Formula & Space group & System & Method & Remark & Energy of formation [eV] \\
\hline
Mg3Y3PdCuGa & #143 & Y_i[0], 27-atom supercell, referenced to the pure elements & HSE & doubtful: it includes the strain energy of another functional's geometry & 3.5 \\